First-principles data

Crystal; Case; Functional; Remark; Result
the reaction CH3CH2OH* → CH3CH2O* + H* on Ru(0001) precovered with 1.3 hfac per nm²; 1.59 nm² cell, hfac: hexafluoroacetylacetonate; harmonic transition-state theory on optB88-vdW//rev-vdW-DF2; "the same calculation in rev-vdW-DF2 missed its lab check on clean surfaces' barriers; the barrier may be too high, as the path starts above the reactants' lowest state; any barrier to entering the layer is left out"; log10 of the reactive sticking probability at 300 °C, assuming no blocking by the layer -0.7
(001)-oriented anatase TiO2 after surface hydroxylation (4.7 × 10¹⁴ terminal OH groups/cm²); "N atom (in C8H25N4Ti; bonded to 2 C and Ti; accepting an H bond from O; one of 3 alike) of reacted Ti(NMe2)4 (turned into C8H25N4Ti (with H from the slab, on O)), 0.78 nm⁻² coverage"; r2SCAN on r2SCAN+rVV10 geometries; "the real surface's full reconstruction is left out; other products may be lower"; "Bader atomic charge q(N) in the electronic ground state -1.23 e; Bader charge on core-ionised N, counting the hole's positive charge -1.19 e; adsorbate Bader electron gain in the core-hole state (overstates charge transfer) 0.15; CLS_max − CLS_min for N 1s over like atoms (initial state) 0.42 eV"